We ran r²SCAN on a (100) slab of Ca2In3 in Fdd2 (film thickness 8.1 Å) and found that its workfunction is 3.40 eV.

When a (0001) slab of Cu in R-3m (film thickness 12.4 Å) is calculated with rev-vdW-DF2 (remark: doubtful: the k-mesh, or the interpolation on it, may be too coarse), the workfunction is 5.17 eV. In experiments on Cu (Fm-3m), the work function is 4.5 eV (photoelectric).

When a (001) thin film of Ga2NY4 (approximately 15 Å thick, indexed in the ordered unit cell, with Dy on the outermost Y sites) is calculated with GGA-PBEsol, the workfunction is 2.63 eV.

When a (110) slab of Ga in Cmcm (film thickness 7.9 Å) is calculated with GGA-PBEsol (remark: doubtful), the workfunction is 3.91 eV. As measured, Ga (orthorhombic, Cmce) has a work function of 4.2 eV.

When the (0001) surface of Ba4Au3 in R-3m (9.1 Å film) is calculated with r²SCAN, the workfunction is 2.19 eV.

When a (11-20) slab of C4MoTi2Zr in R3m (film thickness 7.8 Å) is calculated with BEEF-vdW, the workfunction is 3.94 eV.

We ran GGA-PBEsol on the (001) surface of TaV2N in C2/m (11.3 Å film) and found that its workfunction is 3.65 eV.

When a (11-20) slab of N2Zr3 in R3m (film thickness 9.6 Å) is calculated with MVS, the workfunction is 3.31 eV.

We ran r2SCAN+rVV10 on a two-dimensional structure of Mo2NbSSe5 in Cm (2L) (remark: doubtful) and found that its workfunction is 5.69 eV.

When the (110) surface of Ir3Se2Te4 in C2/m (7.7 Å film) is calculated with GGA-PBEsol, the workfunction is 5.02 eV.

When a (100) slab of AgCaCuSi2 in I-4m2 (film thickness 8.2 Å) is calculated with r2SCAN+rVV10+SOC, the workfunction is 4.03 eV.

We ran r²SCAN on the (100) surface of Rh2Pt in I4/mmm (5.4 Å film) and found that its workfunction is 4.98 eV.

We ran BEEF-vdW on a (101) slab of Mo4Nb5 in I4/mmm (film thickness 12.1 Å) and found that its workfunction is 3.97 eV.

When a (010) thin film of Fe2O7PV (film thickness ca. 8 Å, Miller–Bravais indices {11-20} in the hexagonal parent, Se substitution at the outermost O positions) is calculated with GGA-PBEsol, the workfunction is 5.42 eV.

We ran HSE on a (10-10) slab of Ni5Pd in P-62m (film thickness 11.3 Å) (remark: doubtful) and found that its workfunction is 4.33 eV.

When a (100) slab of AlCuNb in I4mm (film thickness 7.2 Å) is calculated with HSE, the workfunction is 3.87 eV.